Calculated properties

KSbP2S6 in P21 | AMSET (on r2SCAN's bands) | mobility of electrons in the photodiode 1.4 cm²/(V s) | mobility of holes in the photodiode 4.4 cm²/(V s)
xenotime-type ScAsO4 | AMSET (on r2SCAN's bands) | mobility of electrons in the photodiode 60.7 cm²/(V s) | mobility of holes in the photodiode 6.4 cm²/(V s)
Sb4(P2Se6)3 in P21/c | AMSET (on r2SCAN's bands) | mobility of electrons in the photodiode 6.3 cm²/(V s) | mobility of holes in the photodiode 2.6 cm²/(V s)
LuYO3 in P63/mmc | AMSET (on r2SCAN's bands) | mobility of electrons in the photodiode 51.6 cm²/(V s) | mobility of holes in the photodiode 6.7 cm²/(V s)
SiSe in P21/c, wavelength: 940, thickness: 600, diameter: 5, bias: 1.2, gap: HSE06, bands: hse06 | AMSET (on HSE06's bands) | mobility of electrons in the photodiode 57.0 cm²/(V s) | mobility of holes in the photodiode 30.1 cm²/(V s)
rhombohedral YOF | AMSET (on r2SCAN's bands) | mobility of electrons in the photodiode 14.2 cm²/(V s) | mobility of holes in the photodiode 5.0 cm²/(V s)